Task: estimate the optB88-vdW//rev-vdW-DF2 result for the surface reaction SiI₂CH₂CHCH₂_ads → SiICH₂CHCH₂_ads + I_ads on NiSi(010) terminated by both Ni and Si atoms (axis convention b < a < c) (remark: not checked against measurements).
Answer: ΔE_rxn (species adsorbed separately) -0.20 eV

Q: What does r2SCAN meta-GGA give for In-doped β-Ga₂O₃ (C2/m, 4.17% of Ga sites substituted, 1.6×10²¹ cm⁻³) (ordered array of neutral impurities, 6 nearest-neighbor O, pure host's r2SCAN lattice, local symmetry Cs, spin-orbit coupling neglected) (remark: not checked against measurements)?
A: The zone-folding-corrected conduction-band group velocity relative to the undoped band's, at the Fermi level that one electron per dopant would give is 1, the spectral weight of the unfolded conduction band at the level corresponding to one electron per dopant is 99 %, the In-projected weight of the conduction band at the EF expected for one electron per dopant is 3.1 % and the site-projected conduction-band weight (replaced atom, before doping, at the level reached with one electron per dopant) is 2.0 %.

Q: What does HSE06 hybrid DFT give for substitutional Al on the In site (Al_In) in w-InN (charge state q = 0)?
A: The nearest-neighbor Al–N distance is 1.94 Å, the Al–N stretching force constant for the nearest N atom is 6.2 eV/Å², the Al–N distance (2nd to 4th nearest N atoms) is 1.95 Å and the radial force constant kr between Al and each of the 2nd to 4th closest neighbouring N atoms is 5.6 eV/Å².

Task: estimate the LAK on r2SCAN geometries result for an O atom (bonded to 2 In and 2 Zn at 1.92 to 2.48 Å) in amorphous In-Ga-Zn oxide (In:Ga:Zn = 2:1:3) (defect-free, quenched sample 2) (remark: such values missed their lab check; a learned potential made the glass).
Answer: oxygen-17 quadrupolar coupling C_Q 3.21 MHz

Q: What does ωB97M-V//ωB97X-D3(BJ) give for the formation of the GaCl(NH₃)⁺/Cl⁻ ion pair in electron collisions with free GaCl₂(NH₃) molecules (remark: not checked against measurements)?
A: The 0 K thermochemical threshold energy is 7.06 eV.

Task: estimate the CCSD(T)//PBE0-D3(BJ) result for the gas-phase reaction SiH3(NEtMe) → SiH3 + NEtMe (remark: not checked against measurements).
Answer: bond dissociation enthalpy at 298 K 372.8 kJ mol⁻¹

Task: estimate the r2SCAN-D4//PBE0-D3(BJ) result for the gas-phase reaction MgCp(NEt2) → MgCp + NEt2 (remark: not checked against measurements).
Answer: bond dissociation enthalpy at 298 K 269.2 kJ mol⁻¹

Task: estimate the HSE06 (relaxed in HSE06) result for a single H trapped at an O vacancy in amorphous In–Ga–O with an In:Ga cation ratio of 1:2 (Fermi level at Ec, μ referenced to ½E[O₂] and ½E[H₂]) (remark: a learned potential made the glass; not checked against measurements; some of its traps are shallow in r2SCAN, and may ionise in a larger cell).
Answer: root-mean-square deviation of the formation energy from its site average, charge -1 0.58 eV